Simulation summary

compound	symmetry	method	shortest Pd–Cu distance [angstrom]	nearest-neighbour Pd–Pd distance [angstrom]	shortest Ti–Pd distance [angstrom]
Cu2 Pd5 Ti1	I4/mmm, #139	r2SCAN	2.61	2.72	2.72